{"formula": "gas-phase ligand exchange ScCp2Cl + Al(CH3)3 → Sc(CH3)CpCl + Al(CH3)2Cp", "xc": "PBE0-D3(BJ)//ωB97X-D3(BJ)", "remark": "not checked against measurements", "ΔHr(T = 298 K) [kJ/mol]": 141.8}
{"formula": "the gas-phase ligand exchange RuOF4 + AlH(CH3)2 → RuH(O)F3 + Al(CH3)2F", "xc": "PBE0-D3(BJ)//ωB97X-D3(BJ)", "remark": "not checked against measurements; a species has a lower, rearranged form", "ΔHr(T = 298 K) [kJ/mol]": -226.5}
{"formula": "gas-phase reaction Ni(tmeda)Cl2 + SiH(CH3)3 → NiH(tmeda)Cl + SiCl(CH3)3", "case": "tmeda: tetramethylethylenediamine", "xc": "ωB97M-V//ωB97X-D3(BJ)", "remark": "not checked against measurements; a ground state's spin is unsure", "ΔHr(T = 298 K) [kJ/mol]": 52.6, "Gibbs free energy of reaction at 100 °C and 1 bar [kJ/mol]": 49.4, "Gibbs free energy of reaction at 200 °C and 1 bar [kJ/mol]": 48.3, "Gibbs free energy of reaction at 300 °C and 1 bar [kJ/mol]": 47.2, "Gibbs free energy of reaction at 400 °C and 1 bar [kJ/mol]": 45.9}
{"formula": "the gas-phase ligand exchange SiH3I + BH3 → SiH4 + BH2I", "xc": "PW6B95-D3(BJ)//ωB97X-D3(BJ)", "remark": "not checked against measurements", "ΔHr(T = 298 K) [kJ/mol]": -0.4}
{"formula": "reaction of ZrCl4 with CH3CH2OH to form Zr(CH3CH2O)Cl3 and HCl in the gas phase", "xc": "PW6B95-D3(BJ)//ωB97X-D3(BJ)", "remark": "the same calculation in ωB97M-V missed its lab check on transition metals' reaction enthalpies", "ΔHr(T = 298 K) [kJ/mol]": -8.0}
{"formula": "gas-phase oxidative addition of CH4 to Cu(acac) giving CuH(acac)(CH3)", "case": "acac: acetylacetonate", "xc": "r²SCAN-D4//ωB97X-D3(BJ)", "remark": "the same calculation in ωB97M-V missed its lab check on transition metals' reaction enthalpies; a species has a lower, rearranged form; a species is a high-lying triplet, not what would really form", "ΔHr(T = 298 K) [kJ/mol]": 197.2}
{"formula": "Al(CH3CH(CH3)O)(CH3)(OH)(g) + H2O(g) → Al(CH3CH(CH3)O)(OH)2(g) + CH4(g)", "xc": "ωB97M-V//ωB97X-D3(BJ)", "ΔHr(T = 298 K) [kJ/mol]": -129.8, "Gibbs free energy of reaction at 100 °C and 1 bar [kJ/mol]": -121.5, "Gibbs free energy of reaction at 200 °C and 1 bar [kJ/mol]": -119.5, "Gibbs free energy of reaction at 300 °C and 1 bar [kJ/mol]": -117.5, "Gibbs free energy of reaction at 400 °C and 1 bar [kJ/mol]": -115.4}
{"formula": "vapour-phase abstraction Al(CH3CH(CH3)O)(CH3)2 + Cl → Al(CH3C(CH3)O)(CH3)2 + HCl", "xc": "ωB97M-V//ωB97X-D3(BJ)", "ΔHr(T = 298 K) [kJ/mol]": -45.6, "Gibbs free energy of reaction at 100 °C and 1 bar [kJ/mol]": -56.0, "Gibbs free energy of reaction at 200 °C and 1 bar [kJ/mol]": -59.1, "Gibbs free energy of reaction at 300 °C and 1 bar [kJ/mol]": -62.2, "Gibbs free energy of reaction at 400 °C and 1 bar [kJ/mol]": -65.4}
{"formula": "the gas-phase ligand exchange BBr3 + Al(C2H5)3 → BBr2CH2CH3 + Al(C2H5)2Br", "xc": "r²SCAN-D4//ωB97X-D3(BJ)", "remark": "not checked against measurements", "ΔHr(T = 298 K) [kJ/mol]": -137.5}
{"formula": "the gas-phase ligand exchange BH2Br + AlH3 → BH3 + AlH2Br", "xc": "ωB97M-V//ωB97X-D3(BJ)", "remark": "not checked against measurements", "ΔHr(T = 298 K) [kJ/mol]": -73.3, "Gibbs free energy of reaction at 100 °C and 1 bar [kJ/mol]": -73.2, "Gibbs free energy of reaction at 200 °C and 1 bar [kJ/mol]": -73.2, "Gibbs free energy of reaction at 300 °C and 1 bar [kJ/mol]": -73.3, "Gibbs free energy of reaction at 400 °C and 1 bar [kJ/mol]": -73.3}
{"formula": "reaction of MoOCl4 with PH3 to form MoO(PH2)Cl3 and HCl in the gas phase", "xc": "ωB97M-V//ωB97X-D3(BJ)", "remark": "this method missed its lab check on transition metals' reaction enthalpies", "ΔHr(T = 298 K) [kJ/mol]": 22.7, "Gibbs free energy of reaction at 100 °C and 1 bar [kJ/mol]": 22.5, "Gibbs free energy of reaction at 200 °C and 1 bar [kJ/mol]": 22.3, "Gibbs free energy of reaction at 300 °C and 1 bar [kJ/mol]": 21.9, "Gibbs free energy of reaction at 400 °C and 1 bar [kJ/mol]": 21.4}
{"formula": "the gas-phase protolysis TaH3Cp2 + CH3C(O)OH → TaH2(CH3C(O)O)Cp2 + H2", "xc": "PW6B95-D3(BJ)//ωB97X-D3(BJ)", "remark": "the same calculation in ωB97M-V missed its lab check on transition metals' reaction enthalpies", "ΔHr(T = 298 K) [kJ/mol]": -51.8}